Simulation summary

the gas-phase ion-pair formation e⁻ + SiF3(Me-amd) → SiF2(Me-amd)⁺ + F⁻ + e⁻ (Me-amd: N,N'-dimethylacetamidinato) was studied in PBE0-D3(BJ)//ωB97X-D3(BJ) (remark: not checked against measurements), where its thermodynamic threshold (T = 0 K) equals 8.33 eV. the gas-phase dissociative electron attachment e⁻ + ZnMe2(NHMe2) → ZnMe(NHMe2)⁻ (as loosely held pieces) + CH3 was studied in B2GP-PLYP-D3(BJ)//ωB97X-D3(BJ) (remark: not checked against measurements), where its thermodynamic threshold (T = 0 K) equals 2.46 eV. Within PBE0-D3(BJ)//ωB97X-D3(BJ), the gas-phase dissociative electron attachment e⁻ + AlH2Me → AlH2⁻ + CH3 (remark: not checked against measurements) is found to have a thermodynamic threshold (T = 0 K) of 2.36 eV. Within PBE0-D3(BJ)//ωB97X-D3(BJ), the gas-phase dissociative ionization e⁻ + Mo(PhEt)(CO)3 → Mo(PhEt)(CO)2 + CO⁺ + 2 e⁻ (PhEt: ethylbenzene) (remark: not checked against measurements) is found to have a thermodynamic threshold (T = 0 K) of 16.36 eV. the gas-phase dissociative ionization e⁻ + CoCl2(tmeda) → CoCl(tmeda)⁺ + Cl + 2 e⁻ (tmeda: tetramethylethylenediamine) was studied in B2GP-PLYP-D3(BJ)//ωB97X-D3(BJ) (remark: not checked against measurements), where its thermodynamic threshold (T = 0 K) equals 9.69 eV. the gas-phase ion-pair formation e⁻ + Ta(NtBu)H → TaH⁻ + NtBu⁺ (rearranged) + e⁻ was studied in r2SCAN-D4//ωB97X-D3(BJ) (remark: not checked against measurements; a ground state's spin is unsure; lacks the spin-orbit correction), where its thermodynamic threshold (T = 0 K) equals 11.23 eV. the loss of Cl⁻ from SnCl3(NSi2H6) on gas-phase electron attachment to leave neutral SnCl2(NSi2H6) was studied in r2SCAN-D4//ωB97X-D3(BJ) (remark: not checked against measurements), where its thermodynamic threshold (T = 0 K) equals -0.05 eV. the gas-phase electron-impact dissociative ionization e + SiF2ClBr → SiF2Br⁺ + Cl + 2e was studied in CCSD(T)//ωB97X-D3(BJ) (remark: not checked against measurements), where its thermodynamic threshold (T = 0 K) equals 13.23 eV.